Calculated properties

Formula  Space group  System  Method  Remark  Bulk modulus [GPa]
Cd3MnTe4  No. 160  -  SevenNet-l3i5 (machine-learned potential)  -  37
Hf2TiGe2  No. 127  -  PET-OMat-S (machine-learned potential)  -  133
PbMnWO6  No. 149  same cell size and shape as BaMnWO6  MACE-MPA-0 (machine-learned potential)  -  64
Hf2V3Rh  No. 166  -  PET-OMAD-S (machine-learned potential)  -  159
Co3Cu3C2  No. 155  -  PET-OMat-S (machine-learned potential)  -  176
KNa4I5  No. 71  -  GGA-PBEsol  -  16
RbAu2As  No. 63  -  PET-MAD-S 1.6+D3(BJ) (machine-learned potential)  -  26
In3Al2N3As2  Cm  -  PET-OMat-S (machine-learned potential)  -  90
Rb2CaMgSb2  No. 115  same cell size and shape as Rb2CaMgBi2  GGA-PBEsol  -  16
TaCoNi2  No. 123  -  SevenNet-l3i5 (machine-learned potential)  -  245
ilmenite-type zinc metatitanate  No. 148  -  GGA-PBEsol  -  191
MnFePtPd  No. 44  -  MACE-MPA-0 (machine-learned potential)  -  159
Ba2TiO3H  No. 71  -  r²SCAN  -  95
scandium monoarsenide  No. 194  -  GGA-PBEsol  -  91
Be2CuScTe4  No. 121  -  GGA-PBEsol  -  54
Be4MgTe5  I-4m2  -  PET-OMat-S+D3(BJ) (machine-learned potential)  -  54
Fe2Pt2PdMn2Ni  No. 12  -  GGA-PBEsol  -  174
Cd2MnPN4  No. 38  same cell size and shape as Zn2MnPN4  GGA-PBEsol  -  308
SrTl2Se2O8  No. 166  -  GGA-PBEsol  -  36
Sr2ZrAu3Sb4  No. 115  same cell size and shape as Sr2ZrPd3Sb4  GGA-PBEsol  -  101
La2Lu2SiGeO  No. 63  -  SevenNet-l3i5 (machine-learned potential)  -  95
Mn4GaIn  Cmmm  -  SevenNet-l3i5 (machine-learned potential)  doubtful: it relaxed to a cell whose proportions differ from the given one's by over 8%  136
W3MoS6Se2  No. 156  -  GFN1-xTB (tight binding)  -  59
CaGaAlSe2TeS  P1  -  PET-OMAD-S+D3(BJ) (machine-learned potential)  -  32